Computed values

Task: estimate the DFT (r2SCAN) result for strontium pernitride (space group I4/mmm).
Answer: ħω_p 0.37 eV, RMS Fermi velocity 1.73 ×10⁵ m/s, ρ0λ product 718 ×10⁻¹⁶ Ω m², ωp,min 0.27 eV, maximum Drude plasma frequency 0.52 eV and resistivity–mean free path product along the best axis 440 ×10⁻¹⁶ Ω m²

Q: What does DFT (r2SCAN) give for Al4 Fe1 Pd3 (space group P4/mmm)?
A: The ħω_p is 5.00 eV, the RMS Fermi velocity is 6.28 ×10⁵ m/s, the ρ0λ product is 12.8 ×10⁻¹⁶ Ω m², the ωp,min is 3.08 eV, the maximum Drude plasma frequency is 5.73 eV and the resistivity–mean free path product along the best axis is 9.89 ×10⁻¹⁶ Ω m².

Task: estimate the DFT (r2SCAN) result for Ge2 P1 Zn1 (space group Pmm2).
Answer: ħω_p 3.58 eV, RMS Fermi velocity 7.86 ×10⁵ m/s, ρ0λ product 32.0 ×10⁻¹⁶ Ω m², ωp,min 2.03 eV, maximum Drude plasma frequency 5.45 eV and resistivity–mean free path product along the best axis 15.7 ×10⁻¹⁶ Ω m²

Q: What does DFT (r2SCAN) give for Cu2 Ge1 (space group I4/mmm)?
A: The ħω_p is 8.44 eV, the RMS Fermi velocity is 11.2 ×10⁵ m/s, the ρ0λ product is 8.05 ×10⁻¹⁶ Ω m², the ωp,min is 7.11 eV, the maximum Drude plasma frequency is 9.03 eV and the resistivity–mean free path product along the best axis is 7.14 ×10⁻¹⁶ Ω m².

Q: What does DFT (r2SCAN) give for C15 LuFe2?
A: The ħω_p is 3.77 eV, the RMS Fermi velocity is 2.87 ×10⁵ m/s, the ρ0λ product is 13.0 ×10⁻¹⁶ Ω m² and the transport spin polarisation is 34 %.

Task: estimate the DFT (r2SCAN) result for As4 Cu3 Sr2 (space group P-4m2).
Answer: ħω_p 2.87 eV, RMS Fermi velocity 6.01 ×10⁵ m/s, ρ0λ product 37.0 ×10⁻¹⁶ Ω m², ωp,min 2.26 eV, maximum Drude plasma frequency 3.12 eV and resistivity–mean free path product along the best axis 31.5 ×10⁻¹⁶ Ω m²

Task: estimate the DFT (r2SCAN) result for MoRu2 (space group P63/mmc).
Answer: ħω_p 3.93 eV, RMS Fermi velocity 2.84 ×10⁵ m/s, ρ0λ product 10.0 ×10⁻¹⁶ Ω m², ωp,min 3.68 eV, maximum Drude plasma frequency 4.05 eV and resistivity–mean free path product along the best axis 9.77 ×10⁻¹⁶ Ω m²

Task: estimate the DFT (r2SCAN) result for Al2 Ni9 Ta1 (space group P4/mmm).
Answer: ħω_p 2.44 eV, RMS Fermi velocity 2.33 ×10⁵ m/s, ρ0λ product 26.1 ×10⁻¹⁶ Ω m², ωp,min 2.05 eV, maximum Drude plasma frequency 2.61 eV and resistivity–mean free path product along the best axis 22.3 ×10⁻¹⁶ Ω m²

Task: estimate the DFT (r2SCAN) result for Ru1 Te6 Ti3 (space group R-3).
Answer: ħω_p 1.36 eV, RMS Fermi velocity 2.14 ×10⁵ m/s, ρ0λ product 64.1 ×10⁻¹⁶ Ω m², ωp,min 1.31 eV, maximum Drude plasma frequency 1.44 eV and resistivity–mean free path product along the best axis 63.4 ×10⁻¹⁶ Ω m²

Q: What does DFT (r2SCAN) give for Ag1 In3 Ir1 Pt1 Y3 (space group P-6)?
A: The ħω_p is 3.72 eV, the RMS Fermi velocity is 4.27 ×10⁵ m/s, the ρ0λ product is 18.1 ×10⁻¹⁶ Ω m², the ωp,min is 2.80 eV, the maximum Drude plasma frequency is 5.09 eV and the resistivity–mean free path product along the best axis is 10.9 ×10⁻¹⁶ Ω m².

Task: estimate the DFT (r2SCAN) result for MnRh2Zn (space group P4/mmm).
Answer: ħω_p 3.71 eV, RMS Fermi velocity 3.43 ×10⁵ m/s, ρ0λ product 13.6 ×10⁻¹⁶ Ω m², ωp,min 3.37 eV, maximum Drude plasma frequency 3.87 eV and resistivity–mean free path product along the best axis 12.8 ×10⁻¹⁶ Ω m²

Task: estimate the DFT (r2SCAN) result for LiNb2B6 (space group P6/mmm).
Answer: ħω_p 4.73 eV, RMS Fermi velocity 5.96 ×10⁵ m/s, ρ0λ product 14.1 ×10⁻¹⁶ Ω m², ωp,min 3.99 eV, maximum Drude plasma frequency 5.06 eV and resistivity–mean free path product along the best axis 12.8 ×10⁻¹⁶ Ω m²